K2NaCl3 [P-3m1], (11-20) surface, 8.6 Å film by PET-MAD-S 1.6+D3(BJ) (machine-learned potential) -> surface energy 0.4 J/m2
Au2MgZnPt8 [Cm] by PBE (remark: doubtful: it includes the strain energy of another functional's geometry) -> energy of mixing from AuMgPt4 and AuZnPt4 in the P-6 structure -0.053 meV/atom
BiSbSeTe$_2$ [R3m], 2D sheet, 1 layer by PBE+D3(BJ) -> hole mass (harmonic mean over directions) 0.490 m_e
Al2PAs [Pmn21], (110) surface, 6.8 Å film by r2SCAN -> ionization energy 5.8 eV